- rutile O$_{2}$Ti (space group P4$_{2}$/mnm), Ni-on-Ti substitution, charge -1, spin 1/2, about C2h symmetry, nucleus: Ti with 6 O at 1.86 to 2.01 Å, 3.53 Å from the atom with the most spin, mean of 4 alike: HSE06 hybrid DFT (remark: hardly checked against measurements for such a metal) isotropic part of the ⁴⁷Ti hyperfine tensor 0.40 MHz, axial component of the ⁴⁷Ti hyperfine tensor, (A∥ − a$_{iso}$)/2 0.29 MHz